First-principles data

Within r²SCAN, LuNiCuZn intermetallic (R3m, no. 160) is found to have an atomic volume of 16.0 Å3/atom. V3Cu2 (I4/mmm) was studied in r²SCAN+SOC, where its atomic volume equals 12.5 Å3/atom. Within GGA-PBEsol, Mg<sub>3</sub>Y<sub>2</sub>La intermetallic (P4/mmm, no. 123) (lattice parameters set to Mg<sub>3</sub>Y<sub>2</sub>Sc values) (remark: without LO-TO splitting) is found to have a highest phonon wavenumber at q = 0 (without LO–TO splitting) of 249 1/cm. Ti2Pt2Ni2InAl (P-4m2) (-0.5% uniaxial strain along [001]) was studied in OFR2, where its N(E) within ~0.2 eV of E<sub>F</sub> equals 0.773 states/eV per atom. ordered RaSr<sub>0.5</sub>Ca<sub>0.5</sub>Br<sub>4</sub> (C2/m, no. 12) (uniaxial [010] strain of +3%) was studied in MS-PBEl, where its ΔE vs. the undeformed cell equals 1.046 meV/atom and its uniaxial stress (+ tensile, − compressive) equals 0.354 GPa. Al<sub>4</sub>N<sub>2</sub>PSb (Pm, no. 6) (uniaxial [001] strain of +0.5%) was studied in SevenNet-0 (machine-learned potential), where its atomic volume equals 16.5 Å3/atom. Within AM05, monoclinic lutetium sesquioxide is found to have a calculated direct gap E<sub>g</sub>,dir of 3.968 eV. As measured, Lu2O3 (cubic, Ia-3) has a band gap of 5.8 eV. Within r²SCAN, Cs2MgSiTe4 (I-42m) is found to have an average electron effective mass of 0.52 mₑ. Al<sub>2</sub>B<sub>3</sub>P<sub>4</sub>Sb (R3m, no. 160) was studied in SCAN+rVV10, where its calculated bandgap equals 0.66 eV. PdCoO<sub>2</sub> delafossite (uniaxial [1-100] strain of -0.75%) was studied in MACE-MPA-0 (machine-learned potential), where its ΔE vs. the undeformed cell equals 0.251 meV/atom and its uniaxial stress (+ tensile, − compressive) equals -0.999 GPa. Within r²SCAN, the sodium aluminum bismuth oxide NaAl<sub>2</sub>BiO<sub>6</sub> (R3, no. 146) is found to have an average electron effective mass of 0.40 mₑ. Al<sub>3</sub>Au<sub>2</sub>Zn intermetallic (P4/mmm, no. 123) was studied in HSE, where its N(E) within ~0.2 eV of E<sub>F</sub> equals 0.231 states/eV per atom. Within PET-OMat-S (machine-learned potential), the copper nickel antimonide CuNiSb (P4/nmm, no. 129) is found to have a bulk modulus B<sub>0</sub> of 101 GPa. Within HSE, InGa<sub>2</sub>SbN<sub>4</sub> (R3m, no. 160) (remark: without LO-TO splitting) is found to have a highest phonon wavenumber at q = 0 (without LO–TO splitting) of 669 1/cm. Within GGA-PBEsol, GaB<sub>3</sub>PAs<sub>3</sub> (Cm, no. 8) is found to have a Hill-averaged shear modulus G<sub>H</sub> of 96.26 GPa, a Young's modulus (Voigt–Reuss–Hill average) of 228.1 GPa, a VRH Poisson's ratio of 0.185, a theoretical Vickers hardness (H<sub>v</sub>, empirical model) of 14.54 GPa and a longitudinal acoustic velocity (polycrystalline average) of 7.086 km/s. Within HSE, GeTiO4 (Pmc21) (remark: doubtful: it relaxed to a cell whose proportions differ from the given one's by over 8%) is found to have an atomic volume of 14.4 Å3/atom.